First-principles data

Compound  Space group  System  Method  Remark  Result  measured
Y2TeO6  P212121  -  r2SCAN  -  largest eigenvalue of κ_lat (r2SCAN, phonon BTE, T = 300 K) 4.64 W/(m K)  -
tetragonal CaB2C2  I4/mcm  -  r2SCAN  -  largest eigenvalue of κ_lat (r2SCAN, phonon BTE, T = 300 K) 44.92 W/(m K)  -
orthorhombic KCuS  Pnma  -  r2SCAN  -  largest eigenvalue of κ_lat (r2SCAN, phonon BTE, T = 300 K) 2.64 W/(m K)  -
orthorhombic CrGeO4  Cmmm  temperature: 300  r2SCAN  without scattering by electrons or spins; metallic, and in good metals electrons carry most of the heat; the lattice part leaves out scattering by electrons, so may be too high  largest eigenvalue of κ_lat (r2SCAN, phonon BTE, T = 300 K) 41.05 W/(m K); r2SCAN-BTE orientationally averaged lattice thermal conductivity at 300 K in the isotopically pure limit 28.92 W/(m K); κ_lat along the a axis at 300 K from the phonon Boltzmann equation in r2SCAN 25.26 W/(m K); lattice thermal cond. κ_latt ∥ b (T = 300 K, r2SCAN, Boltzmann eq.) 18.44 W/(m K); κL along c at 300 K (r2SCAN-BTE) 41.05 W/(m K)  -
monoclinic Ga2Te3  Cc  -  r2SCAN+rVV10  -  largest eigenvalue of κ_lat (r2SCAN, phonon BTE, T = 300 K) 3.75 W/(m K)  -
orthorhombic Lu2CdO4  Pnma  temperature: 300  r2SCAN  -  largest eigenvalue of κ_lat (r2SCAN, phonon BTE, T = 300 K) 2.70 W/(m K); r2SCAN-BTE orientationally averaged lattice thermal conductivity at 300 K in the isotopically pure limit 1.61 W/(m K); τ_4ph⁻¹/τ_tot⁻¹ for heat-carrying modes (r2SCAN-BTE, T = 300 K) 15.7 %; phonon mean-free-path at a normalised accumulated thermal conductivity of 0.5 at 300 K (Peierls–Boltzmann equation, r²SCAN) 2.3 nm; κ_lat along the a axis at 300 K from the phonon Boltzmann equation in r2SCAN 1.20 W/(m K); lattice thermal cond. κ_latt ∥ b (T = 300 K, r2SCAN, Boltzmann eq.) 2.70 W/(m K)  -
monoclinic AgHgS  C2/m  -  r2SCAN  -  largest eigenvalue of κ_lat (r2SCAN, phonon BTE, T = 300 K) 1.24 W/(m K)  -
orthorhombic Cs2PtS2  Immm  -  r2SCAN+rVV10  -  largest eigenvalue of κ_lat (r2SCAN, phonon BTE, T = 300 K) 10.00 W/(m K)  -
rhombohedral Ge2Te3  R-3  temperature: 300  r2SCAN+rVV10  -  largest eigenvalue of κ_lat (r2SCAN, phonon BTE, T = 300 K) 0.63 W/(m K); r2SCAN-BTE orientationally averaged lattice thermal conductivity at 300 K in the isotopically pure limit 0.52 W/(m K); τ_4ph⁻¹/τ_tot⁻¹ for heat-carrying modes (r2SCAN-BTE, T = 300 K) 16.7 %; phonon mean-free-path at a normalised accumulated thermal conductivity of 0.5 at 300 K (Peierls–Boltzmann equation, r²SCAN) 3.7 nm  -
monoclinic RbAgHfTe3  P21/m  -  r2SCAN  -  largest eigenvalue of κ_lat (r2SCAN, phonon BTE, T = 300 K) 1.44 W/(m K)  -
tetragonal AgZn2InTe4  I-42m  temperature: 300, grain: 20  r2SCAN+rVV10  -  largest eigenvalue of κ_lat (r2SCAN, phonon BTE, T = 300 K) 3.76 W/(m K); r2SCAN-BTE orientationally averaged lattice thermal conductivity at 300 K in the isotopically pure limit 3.65 W/(m K); τ_4ph⁻¹/τ_tot⁻¹ for heat-carrying modes (r2SCAN-BTE, T = 300 K) 23.5 %; phonon mean-free-path at a normalised accumulated thermal conductivity of 0.5 at 300 K (Peierls–Boltzmann equation, r²SCAN) 100.9 nm; κ_lat along the a axis at 300 K from the phonon Boltzmann equation in r2SCAN 3.76 W/(m K); lattice thermal cond. κ_latt ∥ b (T = 300 K, r2SCAN, Boltzmann eq.) 3.76 W/(m K)  -
rhombohedral SnP2Se3S3  R3  -  r2SCAN+rVV10  -  largest eigenvalue of κ_lat (r2SCAN, phonon BTE, T = 300 K) 4.37 W/(m K)  -
monoclinic ordered Mg0.4Hg0.2Zn0.4Se  C2  temperature: 300  r2SCAN  -  largest eigenvalue of κ_lat (r2SCAN, phonon BTE, T = 300 K) 2.83 W/(m K); r2SCAN-BTE orientationally averaged lattice thermal conductivity at 300 K in the isotopically pure limit 2.69 W/(m K); τ_4ph⁻¹/τ_tot⁻¹ for heat-carrying modes (r2SCAN-BTE, T = 300 K) 18.0 %; phonon mean-free-path at a normalised accumulated thermal conductivity of 0.5 at 300 K (Peierls–Boltzmann equation, r²SCAN) 134.0 nm; κ_lat along the a axis at 300 K from the phonon Boltzmann equation in r2SCAN 2.54 W/(m K); lattice thermal cond. κ_latt ∥ b (T = 300 K, r2SCAN, Boltzmann eq.) 2.65 W/(m K)  -
β-Si3N4  -  -  r2SCAN  -  largest eigenvalue of κ_lat (r2SCAN, phonon BTE, T = 300 K) 314.34 W/(m K)  -
Ba3Sc4O9  R-3  temperature: 300  r2SCAN  -  largest eigenvalue of κ_lat (r2SCAN, phonon BTE, T = 300 K) 2.80 W/(m K); r2SCAN-BTE orientationally averaged lattice thermal conductivity at 300 K in the isotopically pure limit 2.74 W/(m K); τ_4ph⁻¹/τ_tot⁻¹ for heat-carrying modes (r2SCAN-BTE, T = 300 K) 11.9 %; phonon mean-free-path at a normalised accumulated thermal conductivity of 0.5 at 300 K (Peierls–Boltzmann equation, r²SCAN) 4.6 nm; κ_lat along the a axis at 300 K from the phonon Boltzmann equation in r2SCAN 2.80 W/(m K); lattice thermal cond. κ_latt ∥ b (T = 300 K, r2SCAN, Boltzmann eq.) 2.80 W/(m K)  -
rhombohedral ZnInAsTe  R3m  -  r2SCAN+rVV10  -  largest eigenvalue of κ_lat (r2SCAN, phonon BTE, T = 300 K) 13.22 W/(m K)  -
tetragonal ordered MgSn0.5Si0.5N2  I-42m  -  r2SCAN  -  largest eigenvalue of κ_lat (r2SCAN, phonon BTE, T = 300 K) 53.05 W/(m K); increase in κL from natural abundance to isotopically pure at 300 K in r2SCAN 12.0 %  -
tetragonal CdIn2GeN4  I-42m  -  r2SCAN  -  largest eigenvalue of κ_lat (r2SCAN, phonon BTE, T = 300 K) 37.29 W/(m K)  -
Hg2CdTe2S  Cmc21  -  r2SCAN+rVV10  -  largest eigenvalue of κ_lat (r2SCAN, phonon BTE, T = 300 K) 0.50 W/(m K)  -
In4SbP3  P-43m  -  r2SCAN+rVV10  -  largest eigenvalue of κ_lat (r2SCAN, phonon BTE, T = 300 K) 18.63 W/(m K)  -
orthorhombic GeS  Pnma  temperature: 300  r2SCAN+D3  -  largest eigenvalue of κ_lat (r2SCAN, phonon BTE, T = 300 K) 10.40 W/(m K); r2SCAN-BTE orientationally averaged lattice thermal conductivity at 300 K in the isotopically pure limit 5.86 W/(m K); τ_4ph⁻¹/τ_tot⁻¹ for heat-carrying modes (r2SCAN-BTE, T = 300 K) 6.8 %; phonon mean-free-path at a normalised accumulated thermal conductivity of 0.5 at 300 K (Peierls–Boltzmann equation, r²SCAN) 23.9 nm; κ_lat along the a axis at 300 K from the phonon Boltzmann equation in r2SCAN 1.97 W/(m K); lattice thermal cond. κ_latt ∥ b (T = 300 K, r2SCAN, Boltzmann eq.) 10.40 W/(m K)  thermal conductivity = 2 W/(m K) (single crystal, 298 K, approximate)
tetragonal CuHg2InS4  I-4  temperature: 300  r2SCAN  without scattering by electrons  largest eigenvalue of κ_lat (r2SCAN, phonon BTE, T = 300 K) 1.11 W/(m K); r2SCAN-BTE orientationally averaged lattice thermal conductivity at 300 K in the isotopically pure limit 1.03 W/(m K); κ_lat along the a axis at 300 K from the phonon Boltzmann equation in r2SCAN 0.98 W/(m K); lattice thermal cond. κ_latt ∥ b (T = 300 K, r2SCAN, Boltzmann eq.) 0.98 W/(m K); κL along c at 300 K (r2SCAN-BTE) 1.11 W/(m K)  -
rhombohedral Tb7RhI12  R-3  -  r2SCAN  -  largest eigenvalue of κ_lat (r2SCAN, phonon BTE, T = 300 K) 0.54 W/(m K)  -
orthorhombic KAlSb4  Pnma  -  r2SCAN  -  largest eigenvalue of κ_lat (r2SCAN, phonon BTE, T = 300 K) 2.92 W/(m K)  -